DFT results

rev-vdW-DF2 predicts that HCl adsorbed on Si-terminated tetragonal MoSi2(112) precovered with 3.2 Cl per nm² (1.24 nm² cell) has a Cl-H bond length of the adsorbed species of 1.32 Å.
rev-vdW-DF2 gives adsorbed HCl on Al/Rh-terminated RhAl(110) (remark: some starts fell apart, so it may be short-lived) a Cl-H bond length of the adsorbed species of 1.33 Å.
rev-vdW-DF2 predicts that HCl/C54-TiSi2(111) (Si termination, Cl precoverage 7.3 nm⁻²) (A = 1.36 nm²) (remark: the surface itself rearranges; the layer rearranges into a lower form than its reference; the layer has a lower arrangement that the search missed; may include a further rebuilding of the surface) has a Cl-H bond length of the adsorbed species of 1.31 Å.
rev-vdW-DF2 predicts that HCl adsorbed on Si-terminated NiSi2(111) has a Cl-H bond length of the adsorbed species of 1.31 Å.
rev-vdW-DF2 gives HCl adsorbed on Si-terminated IrSi(011) (axes b < a < c) a Cl-H bond length of the adsorbed species of 1.33 Å.
rev-vdW-DF2 gives HCl adsorbed on Si-terminated CoSi2(111) precovered with 2.0 Co(Cp) per nm² (1.49 nm² cell) a Cl-H bond length of the adsorbed species of 1.41 Å.